crystal	space group	system	functional	remark	formation energy (EF = Eg/2) [eV]
Ga3AlP4	I-42m	interstitial H, in the growth that favours it most	r²SCAN with HSE06 band edges	-	2.16
alpha-Sb2Te3	-	iron interstitial defect, at the chemical potential limit most favorable to the defect	r²SCAN+rVV10 with HSE06 band edges	further charges may be stable	1.44